Computed values

Task: estimate the r²SCAN result for SnNi$_{2}$Ru$_{2}$GeSi$_{2}$ (Pm, no. 6) (remark: doubtful: the cell and its end members may not have kept one structure).
Answer: energy of mixing from RuNiGeSi and RuNiSnSi in the Pm structure 50.32 meV/atom